Computed values

Crystal & Space group & Case & Theory & Remark & Result \\
\hline
monoclinic hafnium oxide & No. 14 & substitutional Ir on the Hf site (IrHf), charge 0, spin 1/2, about C1 symmetry, nucleus: O with 1 Ir at 1.97 Å and 2 Hf at 2.07 to 2.09 Å, 1.97 Å from the atom with the most spin & DD-PBE0 on HSE06 geometries & - & ¹⁷O isotropic hyperfine coupling constant -2.35 MHz; electron–nuclear dipolar coupling constant T for ¹⁷O (A∥ = A$_{iso}$ + 2T) -5.18 MHz; oxygen-17 quadrupole coupling constant (QCC) -5.63 MHz; site spin magnetisation (Voronoi-cell integration) 0.022 electrons \\
alpha-Al2O3 & R-3c & Ga on Al's site next to La on Al's site, charge -1, spin 1/2, about C1 symmetry, nucleus: O with 3 Al at 1.79 to 1.91 Å and 1 Ga at 2.00 Å, 2.0 Å from the atom with the most spin & r²SCAN on HSE06 geometries & this charge is never the stable one; in a test radical the isotropic part was over 25% off the all-electron value & ¹⁷O isotropic hyperfine coupling constant -139 MHz; electron–nuclear dipolar coupling constant T for ¹⁷O (A∥ = A$_{iso}$ + 2T) -15.1 MHz \\